Compound & Space group & System & Method & Energy relative to the unstrained cell [meV/atom] & Mean in-plane stress, positive in tension [GPa] \\
\hline
Ge1 O8 Si3 & Cmmm & (001) biaxial strain, ε$_{∥}$ = +1.6%, ε$_{⊥}$ = 0 & PET-OMAD-S+D3(BJ) (machine-learned potential) & 7.223 & 8.482 \\
In4Se3S & P3m1 & +2% biaxial strain in the (0001) plane & SevenNet-0+D3(BJ) (machine-learned potential) & 5.844 & 1.524 \\